First-principles data

crystal	case	functional	remark	result
4H-silicon carbide	(Ga_{Si} + P_{Si}) complex, 4H polytype, charge 0, on the Si site with 4 C at 1.89 to 1.90 Å and the Si site with 4 C at 1.88 to 1.89 Å, atom: Ga with 4 C at 1.99 to 2.03 Å, part of the defect	HSE06 ΔSCF on r²SCAN geometries	such values missed their lab check, which had only other elements	core-level Ga 2p binding-energy shift (relative to Ga on Si's site at charge -1) 0.48 eV
amorphous In-Ga oxide (In:Ga = 2:1)	Ga atom (neighbours O at 1.89, 1.89, 1.94, 2.04 and 2.04 Å; nearest metal Ga at 3.08 Å; 3.77 Å from the defect) at interstitial H (charge +1; as a hydroxyl; nearest metals In at 2.6 Å, In at 2.8 Å, In at 2.8 Å, Ga at 3.3 Å and In at 3.6 Å)	HSE06 ΔSCF on r²SCAN geometries	not checked against measurements; a learned potential made the glass; without the cell's charged background, about 0.2 eV higher per unit of positive charge	core-level Ga 2p binding-energy shift (relative to its element's mean in the defect-free film) 0.11 eV
a-InGaO (In:Ga = 1:2)	Ga atom (with a share of the trapped electrons; neighbours O at 1.84, 1.92 and 1.99 Å; nearest metal In at 2.58 Å; 4.33 Å from the defect) at interstitial H (charge -1; as a hydroxyl; nearest metals Ga at 2.4 Å, In at 2.7 Å, Ga at 2.8 Å, Ga at 3.1 Å and Ga at 3.2 Å)	LAK ΔSCF on r²SCAN geometries	not checked against measurements; a learned potential made the glass; metals trap two of the electrons, and in HSE06 such forms are almost never as stable as charge +1; includes a lasting rearrangement of the glass; without the cell's charged background, about 0.2 eV higher per unit of positive charge	core-level Ga 2p binding-energy shift (relative to its element's mean in the defect-free film) -0.87 eV
a-GaZnO (Ga:Zn = 1:1)	Ga atom (neighbours O at 1.81, 1.82 and 1.88 Å; H at 1.66 Å; nearest metal Zn at 2.93 Å; 1.66 Å from the defect) at an O vacancy holding two H (charge +2; as one H on metal and a hydroxyl; the missing O was bonded to 2 Ga and 1 Zn; nearest metals Zn at 1.7 Å, Ga at 1.8 Å, Ga at 3.0 Å, Ga at 3.1 Å and Ga at 3.6 Å)	r²SCAN ΔSCF	not checked against measurements; a learned potential made the glass; includes a lasting rearrangement of the glass; without the cell's charged background, about 0.2 eV higher per unit of positive charge	core-level Ga 2p binding-energy shift (relative to its element's mean in the defect-free film) 0.45 eV